Calculated properties

Q: What does optB88-vdW//rev-vdW-DF2 give for SiCl$_{4}$* on Mo$_{3}$Si(110) (Si-terminated) with 4.4 Cl per nm² pre-adsorbed (A = 1.35 nm²) (remark: the same calculation in rev-vdW-DF2 missed its lab check on clean surfaces)?
A: The ΔE$_{ads}$ (negative for stable adsorption) is -0.65 eV.

Q: What does binary-encounter-Bethe (BEB) theory on G0W0 levels//ωB97X-D3(BJ) give for gaseous GeCl2(OMe2) (name: dichloro(dimethyl ether)germanium) (remark: not checked against measurements)?
A: The total ionisation cross section σ$_{ion}$ for 70 eV electrons is 18.6 Å², the total ionisation cross section σ$_{ion}$ for 100 eV electrons is 17.8 Å², the total ionisation cross section σ$_{ion}$ for 200 eV electrons is 13.8 Å², the total ionisation cross section σ$_{ion}$ for 500 eV electrons is 7.96 Å² and the total ionisation cross section σ$_{ion}$ for 1000 eV electrons is 4.78 Å².

Q: What does r²SCAN+rVV10//rev-vdW-DF2 give for the dissociation step Al(N(CH$_{3}$)$_{2}$)F$_{2}$_ads → Al(N(CH$_{3}$)$_{2}$)F_ads + F_ads at the Al-terminated (10-11) facet of Ni$_{2}$Al$_{3}$ (remark: the same calculation in rev-vdW-DF2 missed its lab check)?
A: The forward activation barrier from the adsorbed reactant is 0.66 eV and the transition-state level on the energy profile, with the gas-phase reactant as zero is -2.48 eV.

Task: estimate the result of a mean-field microkinetic model on rev-vdW-DF2 (worse than guessing on published processes) for CpPtMe3/O$_{2}$ thermal ALD of Pt on Pt(111) (doses: 10 Pa for 2 s then 100 Pa for 10 s, with 5 s purges) (remark: this model missed its lab check; the precursor already loosens a ligand as it lands; the model has no sink for the precursor's carbon, so any that stays limits growth; no sign that the precursor is stable; the precursor may go on decomposing, so the real window may end far lower; the film may be impure).
Answer: high-temperature end of the ALD window for a scan from 50 to 400 °C 400 °C

Task: estimate the r²SCAN-D4//ωB97X-D3(BJ) result for the gas-phase ligand exchange NbH3Cp2 + AlH3 → NbH4Cp + AlH2Cp (remark: not checked against measurements).
Answer: reaction enthalpy ΔH$_{r}$ (298 K) 215.1 kJ mol⁻¹

Q: What does RPBE give for an O vacancy near the interface of SiO2 on Si0.75Ge0.25(001) strained to Si (2.0 Å into the amorphous SiO2 from interface 1, total charge 0, reaction: Si-Si + HF → Si-F + H-Si) (remark: one path at one site in one model; may include a change elsewhere in the stack; not checked against measurements)?
A: The E$_{a}$ (forward) is 1.11 eV, the backward barrier is 2.10 eV and the reaction energy, ΔE is -1.00 eV.

Q: What does r²SCAN + T-matrix and Boltzmann transport give for a B substitutional on Zn in ZnTe (charge +1, no free-carrier scattering) (remark: this method missed its lab check on dopants that give free carriers; the defect's scattering is probably a little low)?
A: The threshold defect concentration (10% decrease in lattice thermal conductivity κ$_{lat}$, 300 K) is 3.4e+19 cm⁻³ and the threshold defect concentration (50% decrease in lattice thermal conductivity κ$_{lat}$, 300 K) is 5.2e+20 cm⁻³.

Q: What does LAK ΔSCF on r²SCAN geometries give for an O atom (neighbours Ga at 1.86 Å (which has 3 O), Ga at 1.91 Å (5 O), Ga at 1.96 Å (5 O); 2.92 Å from the defect) at interstitial H (charge -1; as H on metal; nearest metals Ga at 1.5 Å, Ga at 2.5 Å, Ga at 2.8 Å, Ga at 2.9 Å and Ga at 2.9 Å) in amorphous Ga-Zn oxide (Ga:Zn = 5:1) (remark: not checked against measurements; a learned potential made the glass; usually not the lowest form at this charge; includes a lasting rearrangement of the glass; without the cell's charged background, about 0.2 eV higher per unit of positive charge)?
A: The O 1s core-level shift (CLS) from the mean O binding energy in the pristine film is -0.56 eV.

Q: What does harmonic transition-state theory on RPBE//rev-vdW-DF2 give for SiHCl$_{3}$* → SiHCl$_{2}$* + Cl*, Ni/Si-terminated NiSi(111), 1.3 iPr-amd nm⁻² precoverage (1.54 nm² cell, iPr-amd: N,N'-diisopropylacetamidinate) (remark: a lower path, on which other bonds change too, may exist)?
A: The log10 of the reverse reaction rate per site in s⁻¹ at unit coverages and 300 °C is -8.1 and the log10 of the probability of reaction per impinging gas molecule at 300 °C, provided the layer does not block it is -22.6.

Q: What does r²SCAN+rVV10 give for aniline adsorbed on fluorinated wurtzite ZnO(0001), with 5.6 bridging F per nm² (undissociated, 0.92 molecules/nm²) (remark: the slab has an unscreened polarization field; a bond of the surface opens)?
A: The min. d(C–Zn), adsorbate C to surface Zn is 2.38 Å, the min. d(N–Zn), adsorbate N to surface Zn is 2.14 Å, the length of the shortest N-H···F H-bond, measured from the adsorbate H atom to the acceptor is 1.65 Å, the largest change in N-H bond length on adsorption is 0.034 Å, the maximum change in C–C bond length upon adsorption is 0.016 Å and the largest change in C-N bond length on adsorption is 0.011 Å.

Q: What does r²SCAN+rVV10//rev-vdW-DF2 give for CH$_{3}$CH$_{2}$OH* → CH$_{3}$CH$_{2}$O* + H* on Ru(0001) with 0.6 p-cymene molecules per nm² preadsorbed (1.59 nm² cell, cymene: p-cymene) (remark: the same calculation in rev-vdW-DF2 missed its lab check on clean surfaces' barriers; any barrier to entering the layer is left out)?
A: The transition-state level on the energy profile, with the gas-phase reactant as zero is -0.36 eV.

Q: What does r2SCAN give for C on O's site next to a vacancy of O in beta-Ga2O3 in C2/m (on the O site with 4 Ga neighbours at a mean 2.01 Å and the O site with 3 Ga neighbours at a mean 1.87 Å, net spin 1 μB at charge +3 and 0 μB at charge +2) (remark: one charge is never the lowest (negative U); the pair isn't bound at some charges; such energies were too low in their lab check)?
A: The vertical optical emission energy, conduction band to defect, charge +3 before capture is 1.47 eV.

Task: estimate the RPBE on rescaled r²SCAN geometries result for the substitutional Al-Mo pair (both on Cu sites) in Cu (copper) in No. 225 (3.54 Å pair in a 108-site cell, parent sites 3.57 Å apart, 4 host atoms common to both first shells) (remark: the same calculation in r2SCAN missed its lab check on indium's pairs in Cu and Ag; may not be converged with the k-mesh).
Answer: binding energy of the complex (positive if association is favoured) 0.064 eV

Q: What does r2SCAN give for the Si-Ta pair (SiZr–TaZr) in monoclinic zirconia (charge +1, C1 symmetry, local vibrational mode: the 2nd highest of 2, mainly a stretch of O-Si)?
A: The fraction of the mode's kinetic energy on one O atom 1.65 Å from the defect Si atom is 0.62, the kinetic energy distribution (KED) fraction for the Si atom in the defect is 0.26 and the fraction of the mode's kinetic energy on one O atom 1.71 Å from the defect Si atom is 0.04.

Q: What does LDA give for (Mg, Ti) co-doped layered hexagonal GaN with 8.33% Mg and 8.33% Ti on the cation sites, layers held flat (epitaxial constraint: wurtzite-phase (0001), biaxial strain +2%, single quasirandom configuration, Ga$_{40}$Mg$_{4}$Ti$_{4}$N$_{48}$) (remark: not checked against measurements)?
A: The a-axis length is 3.243 Å and the c is 4.713 Å.

Task: estimate the ωB97M-V//ωB97X-D3(BJ) result for the gas-phase dissociative electron attachment e⁻ + NbCl4(OSiMe3) → NbCl4 + OSiMe3⁻ (remark: not checked against measurements).
Answer: thermochemical threshold E$_{th}$(0 K) 1.07 eV